Calculated properties

At the r2SCAN+rVV10 level, interstitial Ag in Sn4Se3S5 in P3m1 shows a relaxation volume Ω_rel of an interstitial silver atom of 45.7 Å3 and a Δμ_tot of the cell upon incorporation of a single Ag atom of 0.00 μB.
According to r2SCAN+rVV10, an interstitial Ag atom (Ag_i) in Mg4In4SiTe12 in C2 has a relaxation volume Ω_rel of an interstitial silver atom of 13.1 Å3 and a Δμ_tot of the cell upon incorporation of a single Ag atom of 0.00 μB.